First-principles data

| Crystal | Space group | Case | Functional | Result | measured |
|---|---|---|---|---|---|
| GaSc3O6 | R3 | - | PET-MAD-S 1.6 (machine-learned potential) | volume 11.2 Å³ per atom | - |
| ordered Sn0.5Ge0.5S0.5Te0.5 | R3m | - | revTPSS | volume 25.7 Å³ per atom | - |
| BaH2 | Pnma | - | SevenNet-l3i5+D3(BJ) (machine-learned potential) | energy of formation -0.56 eV per atom | formation enthalpy -42.7 kcal/mol, or -0.617 eV/atom (298 K) |
| ordered MnS0.5Te0.5 | R-3m | -1.2% [0001] uniaxial strain | DFT-PBEsol | lattice constant a 3.726 Å; lattice constant c 17.83 Å; density 6.266 g/cm³; mean distance to the nearest neighbour 2.524 Å; shortest distance from Te to its first shell of neighbours 2.854 Å; longest distance from Te to its first shell of neighbours 2.854 Å | - |
| AlGaInP3 | Imm2 | +3% biaxial strain parallel to (001) | HSE06@PBE | theoretical smallest direct gap 1.959 eV | - |
| ordered Ga0.4Al0.6 | C2/m | -3.6% biaxial strain parallel to (001) | revPBE | density of states within about 0.2 eV of the Fermi level 0.413 states/eV per atom | - |
| rock-salt indium monoarsenide | Fm-3m | - | DFT-PBE | density of states within about 0.2 eV of the Fermi level 0.607 states/eV per atom; mean Fermi velocity 8.019 10⁵ m/s; shear modulus (Hill average) 25.11 GPa; Young's modulus (Hill average) 66.34 GPa; elastic constant C11 128.1 GPa; elastic constant C12 28.61 GPa | InAs (F-43m): shear modulus 28 GPa, Young's modulus 74 GPa |
| 2H-WTe2 | P63/mmc | - | vdW-DF-C09 | volume 25.1 Å³ per atom | - |